DFT results

At the r2SCAN-L level, the (11-20) surface of NiSn [P63/mmc] (13.7 Å film) (remark: doubtful: it includes the strain energy of another functional's geometry) shows a surface energy of 1.24 J/m². At the DFT-r2SCAN level, the (11-20) face of ScVB4 [P6/mmm] (4.5 Å thick) shows a surface energy of 3.43 J/m². According to DFT-PBEsol, the (100) face of YbFe4Ge2 [P42/mnm] (3.5 Å thick) has a surface energy of 1.94 J/m². At the DFT-PBEsol level, the (11-20) surface of BaNiSn2 [R-3m] (6.5 Å film) shows a surface energy of 0.76 J/m². According to DFT-PBEsol, the (110) face of La2NiSn4 [Amm2] (4.8 Å thick) has a surface energy of 1.04 J/m². According to PET-OMat-S (machine-learned potential), the (001) face of Ca8PN4 [F-43m] (10.5 Å thick) has a surface energy of 0.35 J/m². According to SG4, the (10-10) face of PtCu4Ga [P-3m1] (3.6 Å thick) (remark: doubtful: it includes the strain energy of another functional's geometry) has a surface energy of 1.72 J/m². At the DFT-PBEsol level, the (101) face of EuOBr [P4/nmm] (10.6 Å thick) shows a surface energy of 0.75 J/m². According to DFT-HSE06, the (110) face of Ta4Ru3Al [P4/mmm] (10.6 Å thick) (remark: doubtful: it includes the strain energy of another functional's geometry) has a surface energy of 2.09 J/m². According to HSE12s, the (110) face of LiCu2Si [Fm-3m] (6.0 Å thick) (remark: doubtful: it includes the strain energy of another functional's geometry) has a surface energy of 1.20 J/m². At the DFT-PBEsol level, the (100) surface of CrP2 [C2/m] (14.1 Å film) shows a surface energy of 1.72 J/m². At the SevenNet-0 (machine-learned potential) level, the (100) surface of BaMgPtGe2 [I-4m2] (4.4 Å film) shows a surface energy of 0.44 J/m². According to PET-OMAD-S (machine-learned potential), the (100) surface of Ti3GaN [P4/mbm] (14.1 Å film) has a surface energy of 2.02 J/m². According to rMS-RPBEl, the (110) face of V3Ni2 [I4/mmm] (7.0 Å thick) (remark: doubtful: it includes the strain energy of another functional's geometry) has a surface energy of 2.86 J/m². According to mBEEF, the (010) face of Cd5SSe2Te2 [Cm] (8.8 Å thick) (remark: doubtful: it includes the strain energy of another functional's geometry) has a surface energy of 0.25 J/m². According to MACE-MPA-0 (machine-learned potential), the (010) face of VCr5 [Cmmm] (12.0 Å thick) has a surface energy of 3.19 J/m².